| crystal | symmetry | theory | orbital-resolved DOS at E_F for Ga 4s (eV⁻¹ per Ga atom) | orbital-resolved DOS at E_F for Ga 4p (eV⁻¹ per Ga atom) | orbital-resolved DOS at E_F for Ge 4s (eV⁻¹ per Ge atom) | orbital-resolved DOS at E_F for Ge 4p (eV⁻¹ per Ge atom) | orbital-resolved DOS at E_F for Te 5s (eV⁻¹ per Te atom) | orbital-resolved DOS at E_F for Te 5p (eV⁻¹ per Te atom) |
|---|---|---|---|---|---|---|---|---|
| KGaGeTe3 | Cmcm | r2SCAN+rVV10 | 0.008 | 0.005 | 0.019 | 0.013 | 0.00 | 0.021 |